First-principles data

Sc5Ga2Sn [I4/mcm, tetragonal]
functional: DFT-r2SCAN
net moment: 0.10 μB per atom